Calculated properties

YCuIn3 (Fmm2) | r²SCAN | density of states within about 0.4 eV of the Fermi level: 0.249 states/eV per atom | highest zone-centre vibration of the computed cell: 243.6 cm⁻¹
Mg2Cu2AsP (Imma) | rVV10 | density of states within about 0.4 eV of the Fermi level: 0.073 states/eV per atom
1T-TaSe2 | optB86b-vdW | density of states within about 0.4 eV of the Fermi level: 0.502 states/eV per atom
D022 TaAl3 (I4/mmm) | optB86b-vdW | density of states within about 0.4 eV of the Fermi level: 0.186 states/eV per atom
Pt2FePd5 (I4/mmm) | r²SCAN | density of states within about 0.4 eV of the Fermi level: 1.011 states/eV per atom | spin polarisation near the Fermi level: -34.98 % | highest zone-centre vibration of the computed cell: 231.9 cm⁻¹ | largest spin moment on one atom: 3.614 μB
La2Co4SbAs3 (Amm2) | LDA | density of states within about 0.4 eV of the Fermi level: 0.844 states/eV per atom | spin polarisation near the Fermi level: -27.01 % | largest spin moment on one atom: 0.756 μB
Ta2Nb3VN6 (P-6m2) | LDA | density of states within about 0.4 eV of the Fermi level: 0.284 states/eV per atom
AgCuGa4 (P4/mmm) | r2SCAN+rVV10 | density of states within about 0.4 eV of the Fermi level: 0.272 states/eV per atom
CsAg2Bi (Pmmn) | PBEsol | density of states within about 0.4 eV of the Fermi level: 0.163 states/eV per atom | shear modulus (Hill average): 8.03 GPa | Young's modulus (Hill average): 21.40 GPa | highest zone-centre vibration of the computed cell: 169.1 cm⁻¹ | Poisson's ratio (Hill average): 0.333 | longitudinal speed of sound in a polycrystal: 2.146 km/s
PtPdSe4 (P-1) | r2SCAN+D3(BJ) | density of states within about 0.4 eV of the Fermi level: 0.307 states/eV per atom
Ca3Cu2O5 (Immm) | r²SCAN | density of states within about 0.4 eV of the Fermi level: 0.188 states/eV per atom
Pb2Be4S3Se3 (P3m1) | HISS+SOC | density of states within about 0.4 eV of the Fermi level: 0.144 states/eV per atom
MgMnPt2 (Pmmm), at 4.5 GPa | PBEsol | density of states within about 0.4 eV of the Fermi level: 0.399 states/eV per atom | highest zone-centre vibration of the computed cell: 324.5 cm⁻¹ | largest spin moment on one atom: 3.802 μB
Re3MoSe2Te6 (P3m1) | r2SCAN+rVV10 | density of states within about 0.4 eV of the Fermi level: 0.430 states/eV per atom | spin polarisation near the Fermi level: 41.04 % | largest spin moment on one atom: 0.922 μB
Pt4Rh6LiAu (I4/mmm) | HSE12s | density of states within about 0.4 eV of the Fermi level: 0.934 states/eV per atom
Hf3ZrS2 (P-3m1) | LDA | density of states within about 0.4 eV of the Fermi level: 0.366 states/eV per atom
Nb2VCN2 (Amm2) | optPBE-vdW | density of states within about 0.4 eV of the Fermi level: 0.510 states/eV per atom
Ta4NiIr7 (C2/m), +2% biaxial strain in the (001) plane, other dimensions held | r²SCAN | density of states within about 0.4 eV of the Fermi level: 0.558 states/eV per atom | energy relative to the unstrained cell: 25.63 meV/atom | mean in-plane stress, positive in tension: 13.04 GPa
SrZn2Pd3 (P6/mmm) | LDA | density of states within about 0.4 eV of the Fermi level: 0.320 states/eV per atom
Hf4NbMo (Cmmm) | PBEsol | density of states within about 0.4 eV of the Fermi level: 1.159 states/eV per atom | shear modulus (Hill average): 50.29 GPa | Young's modulus (Hill average): 133.9 GPa | highest zone-centre vibration of the computed cell: 202.8 cm⁻¹ | energy of mixing from Hf5Mo and Nb5Mo in the Cmmm structure: 69.72 meV/atom | Poisson's ratio (Hill average): 0.331
YAgAl (P-6m2) | rSCAN | density of states within about 0.4 eV of the Fermi level: 0.520 states/eV per atom
Mg3VO4 (Cmmm) | PBEsol (remark: not the ground state) | density of states within about 0.4 eV of the Fermi level: 0.076 states/eV per atom | spin polarisation near the Fermi level: 40.06 % | shear modulus (Hill average): 103.2 GPa | Young's modulus (Hill average): 251.1 GPa | largest spin moment on one atom: 2.297 μB | Poisson's ratio (Hill average): 0.216
ZrTa2Pd3Zn6 (Imm2) | PBEsol | density of states within about 0.4 eV of the Fermi level: 0.316 states/eV per atom
MnFeInGa (Pmmm) | PBEsol | density of states within about 0.4 eV of the Fermi level: 0.778 states/eV per atom | spin polarisation near the Fermi level: -44.76 % | highest zone-centre vibration of the computed cell: 270.3 cm⁻¹ | largest spin moment on one atom: 2.794 μB | energy of mixing from MnFeGa2 and MnFeIn2 in the P4/mmm structure: 55.91 meV/atom
Cu3Ge (Pm-3m) | vdW-DF-cx | density of states within about 0.4 eV of the Fermi level: 0.302 states/eV per atom
β-tin Ge (I41/amd) | r²SCAN | density of states within about 0.4 eV of the Fermi level: 0.394 states/eV per atom | highest zone-centre vibration of the computed cell: 201.3 cm⁻¹
Pt3Te2Se4 (Cm) | BEEF-vdW | density of states within about 0.4 eV of the Fermi level: 0.331 states/eV per atom
Cd2SnHgS2Te2 (Cm) | HSE06 | density of states within about 0.4 eV of the Fermi level: 0.058 states/eV per atom
Ca2O2Br2Cl (Cm) | r²SCAN | density of states within about 0.4 eV of the Fermi level: 0.371 states/eV per atom | highest zone-centre vibration of the computed cell: 1092 cm⁻¹
SrNiRuGe2 (F222) | LDA | density of states within about 0.4 eV of the Fermi level: 0.460 states/eV per atom
Mg5CdPt4Au2 (I4/mmm) | HSEsol | density of states within about 0.4 eV of the Fermi level: 0.206 states/eV per atom
WC-type TaN | vdW-DF2 | density of states within about 0.4 eV of the Fermi level: 0.059 states/eV per atom